Calculations on the band of the Si-O stretch of OH bonded to Si (mixed with the motion of the slab's own bonds; bend of OH bonded to Si; one mode per cell) at the reacting site before the step O-HfCl3* + NH3 → O-HfCl2(NH2)* + HCl (earlier: HfCl4 binds at O-H and loses Cl as HCl) on low-cristobalite SiO<sub>2</sub>(101) (single-silanol coverage: 4.9 nm⁻²) (1.6 nm² per periodic cell) with r2SCAN+rVV10 yield a mean length of the stretching bonds of 1.619 Å, a Cartesian force constant between the bond's two atoms (along the bond) of 27.7 eV/Å² and a share of the named motion in the band of 47 %.